First-principles data

With PBEsol, we obtain for trigonal Co₂ZrSi₆ (P3̄m1, trigonal) a density of states N(E) averaged over approximately EF ± 0.2 eV of 0.310 states/eV per atom.